Task: estimate the HSE result for As on Si's site next to P on Si's site in alpha-quartz SiO2 in P3221 (charge -1, spin 1/2, about C1 symmetry, nucleus: O with 1 Si at 1.59 Å and 1 As at 1.82 Å, 1.82 Å from the atom with the most spin) (remark: this charge is never the stable one).
Answer: ¹⁷O isotropic hyperfine coupling constant -7.75 MHz, ¹⁷O dipolar hyperfine coupling T (A∥ = a_iso + 2T) -6.79 MHz, ¹⁷O quadrupole coupling constant -6.79 MHz, η 0.43, spin-up minus spin-down electron count in the atom's Voronoi cell 0.047 electrons and PAW-sphere s spin population of the atom 0.001 electrons